Simulation summary

harmonic transition-state theory on RPBE//rev-vdW-DF2 predicts that CH3C(O)2CHC(O)O* + O* -> CH3C(O)2CC(O)O* + OH* on Rh (100) has a log10 of the forward rate constant in s⁻¹ (200 °C, per site at unit coverages) of -3.6, a log10 of the forward rate constant in s⁻¹ (300 °C, per site at unit coverages) of -0.7, a log10 of the forward rate constant in s⁻¹ (400 °C, per site at unit coverages) of 1.3 and a log10 of the backward rate constant in s⁻¹ (300 °C, per site at unit coverages) of -1.6. harmonic transition-state theory on r2SCAN+rVV10//rev-vdW-DF2 predicts that the reaction SiH3N(CH3)2* → N(CH3)2* + SiH3* on Si-terminated NiSi2(111) precovered with 3.5 N(CH3)2 per nm² (1.15 nm² cell) (remark: the same calculation in rev-vdW-DF2 missed its lab check on clean surfaces' barriers; the layer rearranges into a higher form than its reference, and a lower one may exist; may be too fast, as any rise to the separated fragments isn't counted) has a log10 of the forward rate constant in s⁻¹ (200 °C) of -5.1, a log10 of the forward rate constant in s⁻¹ (300 °C) of -2.6, a log10 of the forward rate constant in s⁻¹ (400 °C) of -0.8 and a log10 of the reaction probability per collision from the gas (300 °C, if the layer doesn't block it) of -14.6.